DFT results

According to HSE, CuAg3Cd2Ge2Se4Te4 (P1) has an excess enthalpy over a mechanical mixture of C2 Ag<sub>2</sub>CdGeSe<sub>2</sub>Te<sub>2</sub> and C2 Cu<sub>2</sub>CdGeSe<sub>2</sub>Te<sub>2</sub> of 4.214 meV per atom.